compound, symmetry, system, method, remark, electron affinity [eV]
ordered InP0.5As0.25Sb0.25 (010) surface, Cm, t_film = 10.9 Å, DFT-r2SCAN, -, 4.12
AlSc2N3 (001) surface, I4/mmm, t_film = 13.1 Å, DFT-PBEsol, -, 2.80
ordered CdS0.5Se0.5 (010) surface, Pmc21, t_film = 14.6 Å, PBEsol+D3(BJ), -, 4.46
Al2NP (11-20) surface, P3m1, t_film = 3.5 Å, DFT (LDA), -, 3.22
aluminium monosulfide, -, "Cd-on-Al substitution in a sheet, 1/18 substitution", DFT-PBEsol, doubtful, 5.69
bismuth oxyselenide (101) surface, I4/mmm, t_film = 3.7 Å, DFT-r2SCAN, -, 3.41
ordered PbTe0.5S0.5 (110) surface, P4/mmm, t_film = 9.5 Å, DFT-PBE, -, 4.07
BiAlS3, P3m1, "two-dimensional (2D) nanosheet, 2L", DFT (LDA), doubtful, 3.80
InGa2PAs2 (100) surface, I-4m2, t_film = 4.0 Å, DFT-PBEsol, -, 3.87
YSc2InN4 (100) surface, I-4m2, t_film = 4.6 Å, DFT-PBEsol, -, 2.63
SnBiSbTe4, R3m, "two-dimensional (2D) nanosheet, 1L", DFT (LDA), -, 4.57
AgInCl4, C2/m, "sheet, 2 layers", DFT (LDA), -, 5.09
InAlO3, P63/mmc, "(10-10) surface, 8.5 Å film", r2SCAN+rVV10, -, 3.97
ZnHgSeTe, R3m, "(11-20) surface, 4.3 Å film", DFT-HSE06, -, 3.38
rutile germanium(IV) oxide (001) surface, -, t_film = 5.8 Å, HSE06@PBE, -, 5.52
antimony(III) bromide, R-3, "two-dimensional (2D) nanosheet, 2L", PBE0@PBE, -, 3.32